compound; system; theory; remark; Gibbs energy of the sixth intermediate relative to the separated reactants (adduct, 25 °C) [kJ/mol]
H2SO4-assisted Si(NHSiH3)2F-NHSiH3 + H2O reaction (aqueous Si–N cleavage, silicon nitride cluster model); 3 further explicit waters, etchant at 1 mol/L, its parts already together, associative path; PBE0-D3(BJ)/SMD//B3LYP-D4; this method missed its lab check; 4.4